Simulation summary

Compound	Symmetry	System	Functional	Remark	IP [eV]	lab value
Li2BeSiO4	Pc	(011) surface, ending in half a plane of Li over LiO, from the bulk band edges	HSE	-	7.3	-
α-Ag₃VO₄ (111̄)	-	outermost layer a half layer of Ag, subsurface O, from the bulk band edges	r²SCAN	-	5.6	-
Sr₅As₃H (101̄1)	No. 193	outermost layer a half layer of Sr₂H, subsurface As, from the bulk band edges	r²SCAN+rVV10	-	2.9	-
B-type Tb₂Si₂O₇ (011̄)	-	outermost layer O, subsurface TbO₂, from the bulk band edges	HSE	4f levels left out	7.5	-
Rb3NaTiO4	P21/c	(100) surface, ending in Rb over O, from the bulk band edges	r²SCAN	-	3.4	-
Ca₃AlN₃ (001)	No. 14	outermost layer Ca, subsurface N, from the bulk band edges	HSE	-	3.0	-
SiO₂ (010)	No. 72	outermost layer O, subsurface Si, from the bulk band edges	r²SCAN	-	9.5	SiO2 (amorphous): ionisation energy = 9.4 eV
Nb₂Rh₂GaSb (110)	No. 122	outermost layer Nb₂Rh₂GaSb, subsurface Nb₂Rh₂GaSb, from the bulk band edges	HSE	-	4.5	-